Computed values

orthorhombic Hf3ZnO (Cmcm, No. 63); the Boltzmann equation for a metal (on r2SCAN's electron-phonon coupling, with PBEsol's spin-orbit correction); conduction-electron mean free path at 300 K calculated with r2SCAN plus any correction for spin-orbit interaction 3.4 nm; r2SCAN electron-phonon resistivity at 300 K, SOC-corrected where applicable 47.96 uOhm cm; r2SCAN square-wire resistivity ρ (w = 8 nm, T = 300 K, any SOC correction included) 30.1 uOhm cm; r2SCAN Drude scattering time τ of electrons at 300 K, including any SOC correction 7.3 fs; resistivity anisotropy ρ_max/ρ_min 5.21; electron-phonon resistivity at 300 K along the direction of highest conductivity 24.67 uOhm cm
Re2N (P63/mmc); the Boltzmann equation for a metal (on r2SCAN's electron-phonon coupling, with PBEsol's spin-orbit correction); conduction-electron mean free path at 300 K calculated with r2SCAN plus any correction for spin-orbit interaction 5.3 nm; phonon-limited electrical resistivity at 300 K 24.39 uOhm cm; r2SCAN square-wire resistivity ρ (w = 8 nm, T = 300 K, any SOC correction included) 34.1 uOhm cm; r2SCAN Drude scattering time τ of electrons at 300 K, including any SOC correction 7.3 fs; ρ_max/ρ_min over directions (r2SCAN, SOC-corrected where applicable) 1.14; electrical resistivity due to phonon scattering at 300 K in the direction of highest conductivity (r²SCAN plus any spin-orbit coupling correction) 23.40 uOhm cm
HfZrW4 (F-43m); the Boltzmann equation for a metal (on r2SCAN's electron-phonon coupling, with PBEsol's spin-orbit correction); conduction-electron mean free path at 300 K calculated with r2SCAN plus any correction for spin-orbit interaction 16.4 nm; phonon-limited electrical resistivity at 300 K 11.24 uOhm cm; r2SCAN square-wire resistivity ρ (w = 8 nm, T = 300 K, any SOC correction included) 30.7 uOhm cm; r2SCAN Drude scattering time τ of electrons at 300 K, including any SOC correction 21.3 fs; ρ_max/ρ_min over directions (r2SCAN, SOC-corrected where applicable) 1.00; electrical resistivity due to phonon scattering at 300 K in the direction of highest conductivity (r²SCAN plus any spin-orbit coupling correction) 11.24 uOhm cm
monoclinic Y3Zr2N4 (C2/m, No. 12); phonons alone in r2SCAN, at 300 K; conduction-electron mean free path at 300 K calculated with r2SCAN plus any correction for spin-orbit interaction 5.8 nm; phonon-limited electrical resistivity at 300 K 57.79 uOhm cm
BaCu2Ga (R-3m); phonons alone in r2SCAN, at 300 K; conduction-electron mean free path at 300 K calculated with r2SCAN plus any correction for spin-orbit interaction 6.3 nm; r2SCAN electron-phonon resistivity at 300 K, SOC-corrected where applicable 22.14 uOhm cm
hexagonal Sr5Al5Si (P-6m2, No. 187); phonons alone in r2SCAN, at 300 K; conduction-electron mean free path at 300 K calculated with r2SCAN plus any correction for spin-orbit interaction 5.7 nm; r2SCAN electron-phonon resistivity at 300 K, SOC-corrected where applicable 67.72 uOhm cm
orthorhombic hafnium digermanide (Cmcm, No. 63); the Boltzmann equation for a metal (on r2SCAN's electron-phonon coupling, with PBEsol's spin-orbit correction); conduction-electron mean free path at 300 K calculated with r2SCAN plus any correction for spin-orbit interaction 9.3 nm; r2SCAN electron-phonon resistivity at 300 K, SOC-corrected where applicable 29.36 uOhm cm; r2SCAN square-wire resistivity ρ (w = 8 nm, T = 300 K, any SOC correction included) 42.9 uOhm cm; r2SCAN Drude scattering time τ of electrons at 300 K, including any SOC correction 13.0 fs; resistivity anisotropy ρ_max/ρ_min 3.10; electron-phonon resistivity at 300 K along the direction of highest conductivity 22.62 uOhm cm
B2 ScRh (Pm-3m, No. 221); phonons alone in r2SCAN, at 300 K; conduction-electron mean free path at 300 K calculated with r2SCAN plus any correction for spin-orbit interaction 51.0 nm; phonon-limited electrical resistivity at 300 K 3.64 uOhm cm